Calculated properties

1. BaHgSb2 [P4/nmm]: TM (remark: doubtful) near-Fermi-level density of states (DOS, window half-width ≈ 0.2 eV) 0.199 states/eV per atom
2. W2Nb5 [I4/mmm]: MS1 near-Fermi-level density of states (DOS, window half-width ≈ 0.2 eV) 0.942 states/eV per atom
3. AlAgCu4 [C2/m]: HSE06 near-Fermi-level density of states (DOS, window half-width ≈ 0.2 eV) 0.238 states/eV per atom
4. SnNi7 [P-6m2]: PBEsol near-Fermi-level density of states (DOS, window half-width ≈ 0.2 eV) 1.577 states/eV per atom, electron spin polarization in an energy window around EF -59.74 %, largest local magnetic moment (spin contribution) 0.550 μB
5. Zr5S4 [I4/m], (001) in-plane biaxial strain of +1.5%: WC near-Fermi-level density of states (DOS, window half-width ≈ 0.2 eV) 0.746 states/eV per atom
6. Ga4ZnNi3Sr2 [P-4m2]: AM05 near-Fermi-level density of states (DOS, window half-width ≈ 0.2 eV) 0.662 states/eV per atom
7. Sn4PdRhBa2 [Amm2], at 6 gigapascals: LDA near-Fermi-level density of states (DOS, window half-width ≈ 0.2 eV) 0.424 states/eV per atom
8. InPd5Zr4 [P4/mmm], +1% axial strain in the [110] direction: vdW-DF2 near-Fermi-level density of states (DOS, window half-width ≈ 0.2 eV) 1.031 states/eV per atom
9. Al2Ti [Cmmm], (100) in-plane biaxial strain of +1.5%: HSE06 near-Fermi-level density of states (DOS, window half-width ≈ 0.2 eV) 0.302 states/eV per atom, strain-induced change in total energy 5.097 meV/atom, mean biaxial stress (tension positive) 3.441 GPa
10. SnCuPd [P4/nmm]: PBEsol near-Fermi-level density of states (DOS, window half-width ≈ 0.2 eV) 0.427 states/eV per atom
11. Al2NiIr2CoHf2 [P-4m2]: PBEsol near-Fermi-level density of states (DOS, window half-width ≈ 0.2 eV) 0.492 states/eV per atom, electron spin polarization in an energy window around EF 20.32 %, isotropic shear modulus μ (Hill approximation) 66.92 GPa, aggregate Young's modulus Y (VRH) 180.9 GPa, stiffness matrix element C11 311.6 GPa, stiffness matrix element C12 124.5 GPa
12. Hf3S2Se2Te2 [P3m1]: HSE06+D3(BJ) near-Fermi-level density of states (DOS, window half-width ≈ 0.2 eV) 0.084 states/eV per atom